{"compound": "gaseous Cu(OH)", "system": "name: hydroxocopper", "method": "ωB97M-V//ωB97X-D3(BJ)", "remark": "not checked against measurements", "vertical ionisation energy (VIE) [eV]": 9.27, "adiabatic ionization energy (AIE) [eV]": 9.21, "EA (vertical) [eV]": 0.85, "adiabatic electron affinity EA_ad [eV]": 0.89, "anion vertical detachment energy [eV]": 0.97}
{"compound": "gaseous TiMe4", "system": "name: tetramethyltitanium", "method": "CCSD(T)//ωB97X-D3(BJ)", "remark": "not checked against measurements", "vertical ionisation energy (VIE) [eV]": 9.53, "adiabatic ionization potential with rearrangement of the cation [eV]": 7.29, "EA (vertical) [eV]": 0.17, "adiabatic electron affinity EA_ad [eV]": 0.72, "anion vertical detachment energy [eV]": 1.04}
{"compound": "gaseous BH(NEt2)", "system": "name: (diethylamido)hydridoboron", "method": "ωB97M-V//ωB97X-D3(BJ)", "remark": "not checked against measurements", "vertical ionisation energy (VIE) [eV]": 7.24, "adiabatic ionization energy (AIE) [eV]": 5.92}
{"compound": "gaseous In(MeCp)", "system": "name: (methylcyclopentadienyl)indium", "method": "CCSD(T)//ωB97X-D3(BJ)", "remark": "not checked against measurements", "vertical ionisation energy (VIE) [eV]": 8.15}
{"compound": "gaseous HCOF", "system": "name: formyl fluoride", "method": "ωB97M-V//ωB97X-D3(BJ)", "vertical ionisation energy (VIE) [eV]": 12.57, "adiabatic ionization energy (AIE) [eV]": 12.19}
{"compound": "gaseous S2Cl2", "system": "name: disulfur dichloride", "method": "CCSD(T)//ωB97X-D3(BJ)", "vertical ionisation energy (VIE) [eV]": 10.00, "adiabatic ionization energy (AIE) [eV]": 9.40, "adiabatic electron affinity EA_ad [eV]": 2.04}
{"compound": "gaseous TaO", "system": "name: tantalum monoxide", "method": "CCSD(T)//ωB97X-D3(BJ)", "remark": "not checked against measurements", "vertical ionisation energy (VIE) [eV]": 7.99, "adiabatic ionization energy (AIE) [eV]": 8.00}
{"compound": "gaseous CoCl2(NH3)", "system": "name: amminedichlorocobalt", "method": "B2GP-PLYP-D3(BJ)//ωB97X-D3(BJ)", "remark": "not checked against measurements", "vertical ionisation energy (VIE) [eV]": 9.60, "adiabatic ionization energy (AIE) [eV]": 9.26, "EA (vertical) [eV]": 1.57, "adiabatic electron affinity EA_ad (anion fragments into a weakly bound complex) [eV]": 1.83, "vertical detachment energy (VDE) of the anion as a loosely bound fragment complex [eV]": 3.00}
{"compound": "gaseous Al(CF3)", "system": "name: (trifluoromethyl)aluminium", "method": "ωB97M-V//ωB97X-D3(BJ)", "vertical ionisation energy (VIE) [eV]": 9.00, "adiabatic ionization energy (AIE) [eV]": 8.62}
{"compound": "gaseous TaCl2", "system": "name: tantalum dichloride", "method": "ωB97M-V//ωB97X-D3(BJ)", "remark": "not checked against measurements; a ground state's spin is unsure", "vertical ionisation energy (VIE) [eV]": 8.09, "adiabatic ionization energy (AIE) [eV]": 7.72, "EA (vertical) [eV]": 1.68, "adiabatic electron affinity EA_ad [eV]": 1.70, "anion vertical detachment energy [eV]": 1.74}
{"compound": "gaseous LaMe2", "system": "name: dimethyllanthanum", "method": "ωB97M-V//ωB97X-D3(BJ)", "remark": "not checked against measurements", "vertical ionisation energy (VIE) [eV]": 5.24, "adiabatic ionization energy (AIE) [eV]": 5.11, "EA (vertical) [eV]": 0.77, "adiabatic electron affinity EA_ad [eV]": 0.81, "anion vertical detachment energy [eV]": 0.81}
{"compound": "gaseous P(NCO)3", "system": "name: tris(isocyanato)phosphine", "method": "B2GP-PLYP-D3(BJ)//ωB97X-D3(BJ)", "remark": "not checked against measurements", "vertical ionisation energy (VIE) [eV]": 9.72, "adiabatic ionization energy (AIE) [eV]": 9.01, "adiabatic electron affinity EA_ad [eV]": 0.69, "anion vertical detachment energy [eV]": 3.12}
{"compound": "gaseous Sb(SiMe3)2", "system": "name: bis(trimethylsilyl)antimony", "method": "B2GP-PLYP-D3(BJ)//ωB97X-D3(BJ)", "remark": "not checked against measurements; spin-contaminated", "vertical ionisation energy (VIE) [eV]": 7.45}
{"compound": "gaseous In(OH)", "system": "name: hydroxoindium", "method": "CCSD(T)//ωB97X-D3(BJ)", "remark": "not checked against measurements", "vertical ionisation energy (VIE) [eV]": 9.24, "adiabatic ionization energy (AIE) [eV]": 9.17}
{"compound": "gaseous InMe(SiH3)", "system": "name: methyl(silyl)indium", "method": "CCSD(T)//ωB97X-D3(BJ)", "remark": "not checked against measurements", "vertical ionisation energy (VIE) [eV]": 6.80, "adiabatic ionization energy (AIE) [eV]": 5.91, "EA (vertical) [eV]": 1.10, "adiabatic electron affinity EA_ad [eV]": 1.69, "anion vertical detachment energy [eV]": 2.04}
{"compound": "gaseous ScCp2", "system": "name: bis(cyclopentadienyl)scandium", "method": "r2SCAN-D4//ωB97X-D3(BJ)", "remark": "not checked against measurements", "vertical ionisation energy (VIE) [eV]": 5.31, "adiabatic ionization energy (AIE) [eV]": 5.17}
{"compound": "gaseous FeF(CO)", "system": "name: carbonylfluoroiron", "method": "PBE0-D3(BJ)//ωB97X-D3(BJ)", "remark": "not checked against measurements; not a one-electron transition, so may not be a spectrum's first strong band", "vertical ionisation energy (VIE) [eV]": 8.85}
{"compound": "gaseous NbOBr3", "system": "name: tribromooxoniobium", "method": "PBE0-D3(BJ)//ωB97X-D3(BJ)", "remark": "not checked against measurements", "vertical ionisation energy (VIE) [eV]": 10.65, "adiabatic ionization energy (AIE) [eV]": 10.56, "EA (vertical) [eV]": 1.86, "adiabatic electron affinity EA_ad [eV]": 2.35, "anion vertical detachment energy [eV]": 2.72}
{"compound": "gaseous RuH2(CO)3", "system": "name: tricarbonyldihydridoruthenium", "method": "CCSD(T)//ωB97X-D3(BJ)", "remark": "not checked against measurements", "vertical ionisation energy (VIE) [eV]": 9.35, "adiabatic ionization potential with rearrangement of the cation [eV]": 7.88, "EA (vertical) [eV]": 1.35, "adiabatic electron affinity EA_ad [eV]": 1.66, "anion vertical detachment energy [eV]": 1.85}
{"compound": "gaseous GeH(NMe2)", "system": "name: (dimethylamido)hydridogermanium", "method": "CCSD(T)//ωB97X-D3(BJ)", "remark": "not checked against measurements", "vertical ionisation energy (VIE) [eV]": 8.70, "adiabatic ionization energy (AIE) [eV]": 8.33, "adiabatic electron affinity EA_ad [eV]": 0.23, "anion vertical detachment energy [eV]": 0.49}
{"compound": "gaseous P(O)H", "system": "name: hydridooxophosphorus", "method": "PBE0-D3(BJ)//ωB97X-D3(BJ)", "remark": "not checked against measurements", "vertical ionisation energy (VIE) [eV]": 10.27, "adiabatic ionization energy (AIE) [eV]": 10.21, "EA (vertical) [eV]": 1.08, "adiabatic electron affinity EA_ad [eV]": 1.21, "anion vertical detachment energy [eV]": 1.30}
{"compound": "gaseous TeOF", "system": "name: fluorooxotellurium", "method": "ωB97M-V//ωB97X-D3(BJ)", "remark": "not checked against measurements", "vertical ionisation energy (VIE) [eV]": 9.55, "adiabatic ionization energy (AIE) [eV]": 9.46, "EA (vertical) [eV]": 1.78, "anion vertical detachment energy [eV]": 2.09}
{"compound": "gaseous AlFCl", "system": "name: chlorofluoroaluminium", "method": "ωB97M-V//ωB97X-D3(BJ)", "remark": "not checked against measurements", "vertical ionisation energy (VIE) [eV]": 9.03, "EA (vertical) [eV]": 1.84, "adiabatic electron affinity EA_ad [eV]": 2.28, "anion vertical detachment energy [eV]": 2.70}
{"compound": "gaseous BMe(OH)", "system": "name: hydroxo(methyl)boron", "method": "ωB97M-V//ωB97X-D3(BJ)", "remark": "not checked against measurements", "vertical ionisation energy (VIE) [eV]": 7.58, "adiabatic ionization energy (AIE) [eV]": 6.03, "adiabatic electron affinity EA_ad [eV]": 0.19, "anion vertical detachment energy [eV]": 0.43}
{"compound": "gaseous GaMeF2", "system": "name: difluoro(methyl)gallium", "method": "CCSD(T)//ωB97X-D3(BJ)", "vertical ionisation energy (VIE) [eV]": 12.37}
{"compound": "gaseous BH2(SiH3)", "system": "name: (silyl)borane", "method": "ωB97M-V//ωB97X-D3(BJ)", "remark": "not checked against measurements", "vertical ionisation energy (VIE) [eV]": 10.91, "adiabatic ionization energy (AIE) [eV]": 9.58, "EA (vertical) [eV]": 0.52, "adiabatic electron affinity EA_ad [eV]": 0.78, "anion vertical detachment energy [eV]": 0.90}
{"compound": "gaseous BrF5", "system": "name: bromine pentafluoride", "method": "ωB97M-V//ωB97X-D3(BJ)", "remark": "not checked against measurements", "vertical ionisation energy (VIE) [eV]": 13.48, "adiabatic ionization energy (AIE) [eV]": 12.94, "EA (vertical) [eV]": 1.40, "adiabatic electron affinity EA_ad [eV]": 3.72}
{"compound": "gaseous EtCHO", "system": "name: propanal", "method": "B2GP-PLYP-D3(BJ)//ωB97X-D3(BJ)", "vertical ionisation energy (VIE) [eV]": 10.11, "adiabatic ionization energy (AIE) [eV]": 9.95}
{"compound": "gaseous SiMeF2", "system": "name: difluoro(methyl)silicon", "method": "B2GP-PLYP-D3(BJ)//ωB97X-D3(BJ)", "remark": "not checked against measurements", "vertical ionisation energy (VIE) [eV]": 8.96, "adiabatic ionization energy (AIE) [eV]": 7.64, "EA (vertical) [eV]": 0.86, "anion vertical detachment energy [eV]": 2.11}
{"compound": "gaseous BH2(SiMe3)", "system": "name: (trimethylsilyl)borane", "method": "CCSD(T)//ωB97X-D3(BJ)", "remark": "not checked against measurements", "vertical ionisation energy (VIE) [eV]": 9.81, "adiabatic ionization potential with rearrangement of the cation [eV]": 8.39, "EA (vertical) [eV]": 0.38, "adiabatic electron affinity EA_ad [eV]": 0.68, "anion vertical detachment energy [eV]": 0.81}
{"compound": "gaseous AlH2(tBu)", "system": "name: (tert-butyl)dihydridoaluminium", "method": "PBE0-D3(BJ)//ωB97X-D3(BJ)", "vertical ionisation energy (VIE) [eV]": 8.79, "adiabatic ionization energy (AIE) [eV]": 7.88}
{"compound": "gaseous ReO2H", "system": "name: hydridodioxorhenium", "method": "PBE0-D3(BJ)//ωB97X-D3(BJ)", "remark": "not checked against measurements; the double hybrid and the other functionals disagree; a ground state's spin is unsure", "vertical ionisation energy (VIE) [eV]": 10.40}